1. hydroxylated (101) face of α-cristobalite SiO2 with 4.9 OH nm⁻² present as single silanols, band of the symmetric N-C stretch of CH3 bonded to N (mixed with the rock of CH3 bonded to N; Si-N stretch of N bonded to two C and Si; the higher in wavenumber of 2 such; one mode per cell) at the reacting site after the step O-SiMe3* + SiH(NMe2)3 → O-SiH(NMe2)2* + SiMe3(NMe2) (earlier: SiMe3(NMe2) binds at O-H and loses NMe2 as HNMe2), cell area 1.6 nm²: rev-vdW-DF2 (remark: such values missed their lab check in r2SCAN+rVV10; the product may have lower forms) band position (harmonic approximation) 990 1/cm